Calculated properties

| compound | system | method | remark | result |
|---|---|---|---|---|
| α-cristobalite SiO2(101) with 4.9 single Si-OH groups per nm² | reaction O-Sb(OEt)2* + Te(SiMe3)2 → O-Sb(OEt)(Te(SiMe3))* + SiMe3(OEt) (ligand swap with a co-reactant; following O-H* + Sb(OEt)3 → O-Sb(OEt)2* + EtOH; the grafted Sb is bonded to one O of the surface), 1.63 nm² cell | ωB97M-V//r2SCAN+rVV10 | not checked against measurements | binding energy before reaction (negative if bound) -0.85 eV; ΔE_rxn from the separated reactants to the separated products -0.87 eV; energy of reaction from isolated reactants to adsorbed products, before any product desorbs -0.74 eV |
| Si(110) with a monolayer of H (one on each outermost Si atom) | etch step (*Si)Si(OH)3 + H2O(g) → *SiH + Si(OH)4(g) (H2O breaking the last Si-Si back bond; once the site has reacted with 2 H2O), 1.25 nm² cell | r2SCAN+rVV10 | not checked against measurements | binding energy of the reactant to the surface (negative if bound) -0.51 eV |